{"formula": "La2CuSbS6", "sg": "P21/c", "case": "(010) surface, ending in 2 S over La", "xc": "r²SCAN", "mean in-plane tensile surface stress [N/m]": 0.5}
{"formula": "InAlBi2", "sg": "I-42d", "case": "(001) surface, ending in half a plane of Bi over InAl", "xc": "r²SCAN+rVV10", "mean in-plane tensile surface stress [N/m]": 0.7}
{"formula": "(20-1)-oriented Sc5TaC4 surface", "sg": "C2/m", "case": "half a layer of Sc termination above Sc and 2 C", "xc": "r²SCAN", "mean in-plane tensile surface stress [N/m]": -0.7}
{"formula": "(112)-oriented SrCu2Sb2 surface", "sg": "P4/nmm", "case": "CuSb termination above Sr2Cu2Sb2", "xc": "r²SCAN", "mean in-plane tensile surface stress [N/m]": 0.7}
{"formula": "(102)-oriented CuAgZn2 surface", "sg": "P4/mmm", "case": "Zn termination above CuAg", "xc": "r²SCAN", "mean in-plane tensile surface stress [N/m]": 2.5}
{"formula": "(010)-oriented Ga8Ge surface", "sg": "Fmmm", "case": "3 Ga termination above Ga2Ge", "xc": "r²SCAN", "mean in-plane tensile surface stress [N/m]": 0.7}
{"formula": "FeCoSn2", "sg": "P2/m", "case": "(100) surface, ending in half a plane of FeCo over 3 Sn", "xc": "r²SCAN", "mean in-plane tensile surface stress [N/m]": 1.3}
{"formula": "(100)-oriented RbAuSe surface", "sg": "Cmcm", "case": "RbAuSe termination above RbAuSe", "xc": "r²SCAN+rVV10", "mean in-plane tensile surface stress [N/m]": 0.2}
{"formula": "V2O5", "sg": "C2/m", "case": "(001) surface, ending in O over V", "xc": "r²SCAN+rVV10", "mean in-plane tensile surface stress [N/m]": 0.8}
{"formula": "(001)-oriented TaPt3 surface", "sg": "Pmmn", "case": "2 Pt termination above TaPt", "xc": "r²SCAN", "mean in-plane tensile surface stress [N/m]": 2.9}
{"formula": "(100)-oriented La2Au surface", "sg": "Pnma", "case": "half a layer of La termination above La", "xc": "r²SCAN", "mean in-plane tensile surface stress [N/m]": 1.3}
{"formula": "alpha-MnSe", "sg": "Fm-3m", "case": "(100) surface, ending in MnSe over MnSe", "xc": "r²SCAN", "mean in-plane tensile surface stress [N/m]": 1.6}
{"formula": "(110)-oriented CdAs2 surface", "sg": "I4122", "case": "half a layer of Cd termination above 2 As", "xc": "r²SCAN+rVV10", "mean in-plane tensile surface stress [N/m]": -0.6}
{"formula": "(201)-oriented Th2NiB10 surface", "sg": "Pbam", "case": "2 B termination above B", "xc": "r²SCAN", "mean in-plane tensile surface stress [N/m]": 1.7}
{"formula": "KMo6S8", "sg": "R-3", "case": "(10-11) surface, ending in half a plane of K over S", "xc": "r²SCAN", "mean in-plane tensile surface stress [N/m]": 0.2}
{"formula": "(001)-oriented SrMg4Ga2 surface", "sg": "Cmmm", "case": "half a layer of SrMg2 termination above Mg2Ga2", "xc": "r²SCAN", "mean in-plane tensile surface stress [N/m]": -0.1}
{"formula": "(101)-oriented BaLaCuS3 surface", "sg": "Pnma", "case": "S termination above S", "xc": "r²SCAN", "mean in-plane tensile surface stress [N/m]": 0.0}
{"formula": "(110)-oriented W5Si3-type V5Si3 surface", "case": "half a layer of Si termination above 2 V", "xc": "r²SCAN", "mean in-plane tensile surface stress [N/m]": 3.7}
{"formula": "(20-1)-oriented C14H12Br2N2Pb surface", "sg": "C2/c", "case": "Br (out of HBr) termination above H, H, H (out of HBr), PbC14N2H6, HBr, H, H, H, H, HBr and PbC14N2H6", "xc": "r²SCAN+rVV10", "mean in-plane tensile surface stress [N/m]": 0.1}
{"formula": "(11-1)-oriented C10H8O6Zn surface", "sg": "C2/c", "case": "O (out of CO) termination above half a layer of H, half a layer of H, H, H, C (out of CO) and C", "xc": "r²SCAN+rVV10", "mean in-plane tensile surface stress [N/m]": 0.1}
{"formula": "Co5Ga", "sg": "C2/m", "case": "(010) surface, ending in half a plane of CoGa over 2 Co", "xc": "r²SCAN", "mean in-plane tensile surface stress [N/m]": 2.6}
{"formula": "(001)-oriented YAlGe surface", "sg": "Cmcm", "case": "half a layer of Al termination above YGe", "xc": "r²SCAN", "mean in-plane tensile surface stress [N/m]": 1.2}
{"formula": "(10-1)-oriented Sn2O3 surface", "sg": "C2/m", "case": "O termination above SnO", "xc": "r²SCAN+rVV10", "mean in-plane tensile surface stress [N/m]": 0.1}
{"formula": "SrPtIn6", "sg": "P4/mmm", "case": "(100) surface, ending in half a plane of In over SrPtIn2", "xc": "r²SCAN", "mean in-plane tensile surface stress [N/m]": 0.8}
{"formula": "(001)-oriented SrAu2Si2 surface", "sg": "I4/mmm", "case": "half a layer of Sr termination above Si", "xc": "r²SCAN", "mean in-plane tensile surface stress [N/m]": 0.3}
{"formula": "MgTiCo4", "sg": "F-43m", "case": "(110) surface, ending in half a plane of Co over MgTiCo2", "xc": "r²SCAN", "mean in-plane tensile surface stress [N/m]": 1.6}
{"formula": "(010)-oriented Ba8SrMg2 surface", "sg": "C2/m", "case": "Ba8SrMg2 termination above Ba8SrMg2", "xc": "r²SCAN", "mean in-plane tensile surface stress [N/m]": 0.1}
{"formula": "(10-11)-oriented V2GaC surface", "sg": "P63/mmc", "case": "half a layer of C termination above Ga", "xc": "r²SCAN", "mean in-plane tensile surface stress [N/m]": 1.5}
{"formula": "(010)-oriented Ca2MgRuO6 surface", "sg": "P21/c", "case": "O termination above O", "xc": "r²SCAN", "mean in-plane tensile surface stress [N/m]": -0.8}
{"formula": "LaNiC2", "sg": "Amm2", "case": "(100) surface, ending in half a plane of La over NiC2", "xc": "r²SCAN", "mean in-plane tensile surface stress [N/m]": 1.3}
{"formula": "(100)-oriented NiPt8 surface", "sg": "I4/mmm", "case": "half a layer of NiPt2 termination above 3 Pt", "xc": "r²SCAN", "mean in-plane tensile surface stress [N/m]": 2.7}
{"formula": "Ba4Ir2O9", "sg": "P-3m1", "case": "(0001) surface, ending in half a plane of Ba over BaO3", "xc": "r²SCAN", "mean in-plane tensile surface stress [N/m]": 0.7}